Q: What does PET-OMAD-S (machine-learned potential) give for CaAg2Ge (#166)?
A: The elastic stiffness coefficient c44 is 21.73 GPa, the polycrystalline Poisson's ratio ν (Hill average) is 0.298, the isotropic aggregate V_P is 3.436 km/s, the transverse elastic wave velocity in the polycrystal is 1.842 km/s and the θ_D from elastic constants is 223.4 K.

Task: estimate the r2SCAN+rVV10+SOC result for Ba2AgCu (#160) (-3% biaxial (11-20) strain at constant perpendicular cell length).
Answer: N(E) within ~0.2 eV of E_F 0.679 states/eV per atom, ⟨v_F⟩ 3.681 10⁵ m/s, energy relative to the unstrained structure 9.176 meV/atom and average in-plane stress (tensile positive) -1.375 GPa

Q: What does HSE06+D3(BJ) give for As4Te3SeCl4 (#1)?
A: The heat of formation is -0.3 eV atom⁻¹.

Task: estimate the SevenNet-l3i5 (machine-learned potential) result for SnFe3Ge2 (P6/mmm) (-1% uniaxial strain along [11-20]).
Answer: average volume per atom 15 Å3/atom

Task: estimate the r²SCAN result for GeTa3C3Sn (Amm2).
Answer: average volume per atom 17 Å3/atom

Task: estimate the DD-PBE0 result for Ge2N2O (#36).
Answer: computed bandgap 5.3 eV

Task: estimate the GGA-PBEsol result for scheelite zirconium germanate ((001)-plane biaxial strain: +3%).
Answer: energy relative to the unstrained structure 25.47 meV/atom and average in-plane stress (tensile positive) 12.54 GPa

Q: What does PET-MAD-S 1.6 (machine-learned potential) give for AgY2ScC (#123)?
A: The heat of formation is -0.4 eV atom⁻¹.

Q: What does HSE give for Sc6WO12 (#148) (strained +1.8% in shear between [1-100] and [0001]) (remark: without LO-TO splitting)?
A: The top zone-centre optical mode is 860 1/cm.

Task: estimate the WC result for Pd3Zn (#221) ((001)-plane biaxial strain: +1.5%).
Answer: average volume per atom 14 Å3/atom

Task: estimate the GGA-PBEsol result for In3Al2P4Sb (#44) (-1.6% [100] uniaxial strain).
Answer: energy relative to the unstrained structure 1.879 meV/atom and axial stress under uniaxial loading (tensile positive) -1.519 GPa

Task: estimate the HSE12s result for Hf2WAu (P4/mmm).
Answer: computed bandgap 0.0 eV

Task: estimate the PET-MAD-S 1.6 (machine-learned potential) result for Sn5GeSi4C2 (Cm) (-1% biaxial strain in the (001) plane).
Answer: energy relative to the unstrained structure 2.286 meV/atom and average in-plane stress (tensile positive) -1.663 GPa

Q: What does HSE give for SnPbSi2O8 (Cmm2)?
A: The effective mass of electrons is 0.29 m0.

Q: What does SevenNet-l3i5 (machine-learned potential) give for BaPtZn (#194)?
A: The elastic stiffness coefficient c44 is 19.04 GPa, the polycrystalline Poisson's ratio ν (Hill average) is 0.389, the isotropic aggregate V_P is 2.942 km/s, the transverse elastic wave velocity in the polycrystal is 1.254 km/s and the θ_D from elastic constants is 141.3 K.

Q: What does DD-RSH-CAM give for CaMgSe2 (#123)?
A: The computed smallest valence-to-conduction band gap at the same k-point is 2.491 eV.